First-principles data

Compound, Symmetry, Case, Functional, Remark, Magnetization M [μB per atom]
orthorhombic CoPdNi4, "Cmmm, #65", "+2.25% (001) biaxial strain, out-of-plane dimension fixed", r²SCAN, -, 0.90
Mn3Ir, Pm-3m, -, HISS, doubtful, 2.90